Computed values

1. TiV2Tc3 (space group Cmmm): r2SCAN meta-GGA density 8.79 g/cm³, energy above competing phases 0 meV/atom, cohesive energy 5.96 eV/atom, states at Fermi level 0.64 per eV per atom
2. Li3Al2O4 (space group P-3m1): r2SCAN meta-GGA density 2.80 g/cm³, energy above competing phases 40 meV/atom, cohesive energy 5.20 eV/atom, states at Fermi level 0.04 per eV per atom
3. Ir3Ge2 (space group P-3m1): r2SCAN meta-GGA density 15.65 g/cm³, cohesive energy 6.00 eV/atom, states at Fermi level 0.22 per eV per atom
4. Mg2Be6Te3Se5 (space group Pm): r²SCAN+rVV10 density 4.31 g/cm³, cohesive energy 3.84 eV/atom
5. TiSeS (space group Pnma): r²SCAN+rVV10 density 4.14 g/cm³, energy above competing phases 9 meV/atom, cohesive energy 4.97 eV/atom, states at Fermi level 0.08 per eV per atom
6. Sc3Zr6Hg4B16 (space group P-3m1): r2SCAN meta-GGA density 7.72 g/cm³, energy above competing phases 21 meV/atom, cohesive energy 5.95 eV/atom, states at Fermi level 0.18 per eV per atom
7. HfZr2C3 (space group C2/m): r2SCAN meta-GGA density 8.53 g/cm³, energy above competing phases 3 meV/atom, cohesive energy 7.79 eV/atom, states at Fermi level 0.13 per eV per atom
8. antiperovskite La3AlN (space group Pm-3m): r2SCAN meta-GGA density 5.74 g/cm³, energy above competing phases -64 meV/atom, cohesive energy 4.92 eV/atom, states at Fermi level 0.46 per eV per atom
9. AmN (space group Fm-3m): r2SCAN meta-GGA density 13.64 g/cm³, energy above competing phases -167 meV/atom, cohesive energy 4.84 eV/atom, states at Fermi level 1.02 per eV per atom [lab value: density = 13620 kg/m³, or 13.62 g/cm³ (298 K)]
10. half-Heusler ScRhTe: r²SCAN+rVV10 density 7.48 g/cm³, energy above competing phases -80 meV/atom, cohesive energy 5.38 eV/atom
11. GaCr8Te16 (space group P-3m1): r²SCAN+rVV10 density 6.44 g/cm³, energy above competing phases 37 meV/atom, cohesive energy 3.29 eV/atom, states at Fermi level 0.33 per eV per atom
12. Ti7V2Sn2C6N2 (space group P-3m1): r2SCAN meta-GGA density 5.88 g/cm³, cohesive energy 6.41 eV/atom, states at Fermi level 0.501 per eV per atom
13. BaRu2Zn9 (space group I4_1/amd): r²SCANh density 7.70 g/cm³, energy above competing phases 72 meV/atom
14. Li2Ni2(SO4)3 (space group Cc): r²SCAN+U density 3.27 g/cm³
15. Tl6Mo2O9 (space group Fm-3m): r2SCAN meta-GGA density 6.98 g/cm³, energy above competing phases 85 meV/atom, cohesive energy 4.31 eV/atom
16. Mg6As3P (space group Ia-3): r2SCAN meta-GGA density 2.90 g/cm³, energy above competing phases 3 meV/atom, cohesive energy 3.03 eV/atom